[r2SCAN meta-GGA] low-density a-InGaZnO4 (ρ = 5.53 g/cm³), In atom (neighbours O at 2.06, 2.06, 2.09, 2.18 and 2.23 Å; nearest metal Zn at 2.89 Å; 3.54 Å from the defect) at an O vacancy holding one H (charge 0; as H on metal; the missing O was bonded to 1 In and 2 Ga; nearest metals Ga at 1.6 Å, In at 2.1 Å, Ga at 2.4 Å, In at 3.5 Å and Zn at 3.5 Å) (remark: a learned potential made the glass; this form is never the stable one in HSE06): s-orbital spin population in the atom's PAW sphere = 0.001 electrons, p contribution to the atom's net spin in its projector augmented-wave (PAW) sphere = 0.003 electrons, nd↑ − nd↓ in the atom's PAW sphere = 0.003 electrons